With r²SCAN+rVV10, we obtain for an interstitial B atom in indium antimonide (InSb) a nearest-neighbour B–In distance, charge state +1 of 2.24 angstrom.

With HSE06 on r²SCAN geometries, we obtain for an In atom (neighbours O at 2.07, 2.08, 2.12, 2.14 and 2.18 Å; nearest metal Zn at 2.87 Å; 5.19 Å from the defect) at an O vacancy holding one H (charge 0; as H on metal; the missing O was bonded to 1 In and 2 Ga; nearest metals Ga at 1.9 Å, In at 2.6 Å, Ga at 2.7 Å, In at 3.0 Å and In at 3.6 Å) in amorphous indium gallium zinc oxide with an atomic ratio of In:Ga:Zn = 1:2:1 (remark: a learned potential made the glass; this form is never the stable one in HSE06) a s-orbital spin population in the atom's PAW sphere of 0.002 electrons, a p spin population ρ_p inside the atom's PAW sphere of 0.002 electrons and a d-orbital spin population in the atom's PAW sphere of 0.002 electrons.

With HSE06 ΔSCF on r²SCAN geometries, we obtain for a Ga atom (neighbours O at 1.77, 1.80, 1.87 and 1.88 Å; nearest metal In at 2.94 Å; 2.42 Å from the defect) at interstitial H (charge +1; as a hydroxyl; nearest metals Ga at 2.4 Å, Ga at 2.6 Å, In at 2.7 Å, In at 2.8 Å and Ga at 2.9 Å) in InGaZnO₄ (amorphous, quench rate = 270 K/ps) (remark: not checked against measurements; a learned potential made the glass; without the cell's charged background, about 0.2 eV higher per unit of positive charge) a Ga 2p binding energy relative to the average for gallium in the defect-free film of 0.37 eV.

With ωB97M-V//ωB97X-D3(BJ), we obtain for gaseous SnMe(vinyl) (name: methyl(vinyl)tin) a Sn 5p character of the orbital vacated on vertical ionization of 44 %, a Sn 5s character of the orbital vacated on vertical ionization of 22 %, a C 2p character of the orbital vacated on vertical ionization of 22 %, a H 1s character of the orbital vacated on vertical ionization of 6 % and a √⟨r²⟩ of the orbital emptied upon vertical ionization of 1.9 angstrom.

Calculations on a defect pair of Al at a substitutional site and an interstitial F atom in Ge (at the measured lattice, charge 0, atom: F with 1 Al at 1.74 Å and 1 Ge at 1.90 Å, part of the defect) with r²SCAN ΔSCF (remark: such values missed their lab check, which had only other elements; one k-point can split like atoms by about 0.3 eV) yield a F 1s core-level binding energy shift relative to interstitial F in charge state -1 of 4.16 eV, an initial-state contribution to the F 1s core-level shift relative to interstitial F in charge state -1 of 3.31 eV and a final-state relaxation contribution to the F 1s BE shift (reference: F interstitial at charge -1) of 0.85 eV.

Calculations on the reaction CH2NH2* → CH2* + NH2* on Mo/Si-terminated tetragonal MoSi2(110) with rev-vdW-DF2 (remark: not checked against measurements) yield a reaction energy at infinite separation of the adsorbed species of -0.72 eV.

Calculations on the decomposition of surface-bound HCOOH to surface-bound HCOO and H on Mo(110) with 10.7 coadsorbed F atoms per nm² (slab cell with a surface area of 1.12 nm²) with rev-vdW-DF2 (remark: this method missed its lab check on clean surfaces' barriers; the layer has a lower arrangement that the search missed; the barrier may be too high, as the path starts above the reactants' lowest state; any barrier to entering the layer is left out) yield a transition-state energy referenced to the vapour-phase reactant of -0.58 eV.

Calculations on a free-standing (111) slab of monoclinic (P21/c) Hf₀.₅Zr₀.₅O₂ with 5 cation layers (49 Å² in-plane cell with alternate Hf and Zr layers, 4 O removed and 4 NH substituted at each of the two surfaces) with one-shot HSE06 on r²SCAN+rVV10 orbitals and geometries (remark: not checked against measurements; sensitive to the arrangement of H; the k-mesh can miss a band edge) yield a surface ionization potential on the side where the vacuum level lies higher of 5.69 eV, an IP (surface with the lower vacuum level) of 5.66 eV, an electron affinity (EA) at the higher-vacuum-level face of 0.92 eV, an E_vac − E_CBM on the side where the vacuum level is lower of 0.89 eV and a calculated bandgap energy (counting any surface states) of 4.77 eV.

With RPBE, we obtain for hafnium oxide (HfO₂) (P2₁/c) (baddeleyite phase, a < b < c, β = 100°, uniaxial compression along [001], all other stress components relaxed) (remark: past the first instability in r2SCAN) a compressive true stress σ_true at 25.5% compressive strain of 66.7 GPa and a compressive true stress σ_true at 26% compressive strain of 65.2 GPa.

With HSE06-D3(BJ)//r²SCAN+rVV10, we obtain for an inhibitor layer of butanethiol (bound by BuSH → C4H9S* + H*, opening a bond of the surface) on amorphous SiO₂ after drying, with exposed, strained Si and a free OH coverage of 1.4 per nm² (in-plane cell area 1.45 nm²) (remark: r2SCAN+rVV10 missed its lab check on layers' densities and losses; one more molecule would fit; one patch of a glass that a learned potential made; sensitive to the site; the slab has a lower form) a reaction energy per additional molecule on increasing the coverage from 0 to 0.7 nm⁻² of -2.92 eV and a reaction energy per additional molecule on increasing the coverage from 0.7 to 1.4 nm⁻² of -1.44 eV.

With PBE0-D3(BJ)//ωB97X-D3(BJ), we obtain for the gas-phase dissociative electron attachment e⁻ + Pd(acac)2 → Pd(acac) + acac⁻ (acac: acetylacetonato) (remark: not checked against measurements) a reaction threshold energy from thermochemistry at 0 K of 0.75 eV.

With r²SCAN, we obtain for a Ga atom (bonded to 4 O; 3.43 Å from the defect) at interstitial H (charge -1; as H on metal; nearest metals In at 2.0 Å, In at 2.1 Å, In at 2.3 Å, Zn at 2.8 Å and Ga at 3.4 Å) in amorphous indium gallium zinc oxide with an atomic ratio of In:Ga:Zn = 5:1:3 (remark: such values missed their lab check; a learned potential made the glass; usually not the lowest form at this charge; the sign means little, as η is near 1) a C_Q(⁷¹Ga) of 10.5 MHz and a quadrupolar asymmetry of 0.99.